HSE06-D3(BJ)//r2SCAN+rVV10 gives the ligand transfer F* + Hacac → acac* + HF, which hands acac to a top Al atom (originally bonded to 3 N and 3 F) on AlN(0001) with 0.75 ML F (relative to top-layer Al) (simulation cell with a 1.33 nm² cross-section parallel to the surface) (remark: not checked against measurements; the polar slab has an unscreened field) an adsorption energy before reaction (negative if bound) of -3.80 eV, a reaction energy (from the separated reactants to the adsorbed products, before desorption) of -3.74 eV and a reaction energy (from the separated reactants to the separated products, in the surface's lowest form found) of -2.39 eV. hybrid DFT (HSE06) predicts that the In_Ga–Mn_Ga pair in wurtzite gallium nitride in #186 (charge 0, spin 2, about Cs symmetry, nucleus: Mn with 4 N at 1.92 to 2.03 Å, part of the defect and with the most spin) (remark: transition-metal guests' couplings missed their lab check; the orbital term is left out, and may be large) has a principal ⁵⁵Mn hyperfine value (smallest in size) of -55.0 MHz, a principal ⁵⁵Mn hyperfine value (middle in size) of -108 MHz, a principal ⁵⁵Mn hyperfine value (largest in size) of -129 MHz and a core-polarization part of the isotropic ⁵⁵Mn hyperfine coupling of -234 MHz. DFT (r2SCAN) predicts that Re diffusion by exchange with a vacancy in dinickel silicide (Ni2Si) in #62 (substitutional on the Ni site, paired with a Ni vacancy, b < a < c setting) has a Bader charge of Re (at the transition state) of -0.73 e, a magnetic moment of Re (at the transition state) of 0 μB, a relaxation volume (at the transition state) of 2.4 Å³, a shortest Re-Si distance (at the transition state) of 2.31 Å and a shortest Re-Ni distance (at the transition state) of 2.54 Å. ωB97X-D3(BJ) predicts that the product complex of the gas-phase abstraction Al(C2H5)3 + O → Al(CH3CH)(C2H5)2 + OH (triplet) has a C-H distance (bond that the reaction breaks) of 3.95 Å, a C-H Mayer bond order (bond that the reaction breaks) of 0.00, a O-H distance (bond that the reaction forms) of 0.96 Å and a O-H Mayer bond order (bond that the reaction forms) of 0.94. PBEsol on r2SCAN+rVV10 geometries predicts that the 6-cation-layer free-standing (0001) slab of hexagonal wurtzite ZnO (P63mc) (2 by 2 cell, the positive face taking up 4 F⁻ and the negative face the same number of H⁺ for every 36 Å²) (remark: not checked against measurements; the relaxation didn't fully converge; unsure, as the film's gap is nearly or fully closed in r2SCAN+rVV10; without spin, though a triplet is lower in r2SCAN+rVV10; some molecules are loosely bound and turn easily; sensitive to the arrangement of H) has a vacuum level at the polarization's positive face minus that at its negative face of 4.43 eV. optB86b-vdW on r2SCAN geometries predicts that Zn diffusion by exchange with a vacancy in RuTi in #221 (on the Ti sublattice, in a pair with one Ti vacancy) (remark: not checked against measurements; an upper bound; activation energies built on it missed their lab check) has a migration barrier (in all three dimensions) of 2.62 eV and a top of the highest hop in which the guest moves (above the lowest guest-vacancy pair) of 1.97 eV. DFT-LDA predicts that a parallel bilayer of H-WTe2 on SnS2 in AbC AbA stacking (anion positions in capital letters, lowest plane first, strained to remove the lattice mismatch) (remark: not checked against measurements; rough, as the gap is nearly or fully closed) has an interlayer spacing between the facing atomic planes of 3.025 Å, an electrostatic potential step (vacuum above minus below) of 252.9 mV, an interlayer shear mode of rigid layers of 19.2 cm-1 and an interlayer breathing mode of rigid layers of 28.3 cm-1. LAK ΔSCF on r2SCAN geometries predicts that an O atom (neighbours Zn at 1.94 Å (which has 4 O), Zn at 1.98 Å (4 O), Zn at 2.01 Å (4 O), Zn at 2.17 Å (5 O); 2.06 Å from the defect) at an O vacancy (charge +2; the missing O was bonded to 4 Zn; nearest metals Zn at 1.9 Å, Zn at 2.0 Å, Zn at 2.2 Å, Zn at 2.5 Å and Zn at 3.4 Å) in amorphous InGaZnO_x (In/Ga/Zn molar ratio 1/1/4) (remark: not checked against measurements; a learned potential made the glass; includes a lasting rearrangement of the glass; without the cell's charged background, about 0.2 eV higher per unit of positive charge) has a core-level O 1s binding-energy shift (relative to its element's mean in the defect-free film) of -0.03 eV.